compound, case, functional, remark, BH [GPa], modulus of rigidity (Hill average) [GPa]
polar orthorhombic (Pca21) ZrO₂ with Sc on 12.5% of the cation sites and Ta on 12.5% of the cation sites, "zero pressure, one Zr₂₄Sc₄Ta₄O₆₄ SQS", DFT (PBEsol), not checked against measurements, 199, 102